Calculated properties

compound	space group	functional	remark	computed band gap [eV]	experiment
orthorhombic SO2	Aea2, orthorhombic	HSE06 hybrid DFT	-	4.09	-
orthorhombic CoMn5S4	Pmm2, orthorhombic	r2SCAN meta-GGA	-	0.00	-
rhombohedral Ca3CdO4	R-3m, rhombohedral	r2SCAN meta-GGA	-	3.20	-
monoclinic LuCdF5	C2/c, monoclinic	PBE0	-	7.41	-
wurtzite BeTe	-	DD-RSH-CAM with spin-orbit coupling	-	2.84	BeTe (F-43m): band gap 2.8 eV (indirect)
orthorhombic Pr22ThOs7Tl4	Cmc2_1, orthorhombic	r2SCAN meta-GGA	4f levels left out	0.00	-
LiIr3O8	Cmmm	r2SCAN meta-GGA	-	0.00	-
monoclinic AcRh3O6	C2/m, monoclinic	HSE06 hybrid DFT	-	3.35	-
Al2WO6	P-31m	DD-r²SCANH with spin-orbit coupling	-	4.37	-
orthorhombic MgAl2SiAs4	Cmcm, orthorhombic	G0W0 with spin-orbit coupling	-	2.20	-
tetragonal Ga2GeS	I-42d, tetragonal	r²SCANh	-	1.71	-
orthorhombic SiC9	Pnnm, orthorhombic	r²SCAN+rVV10	-	0.00	-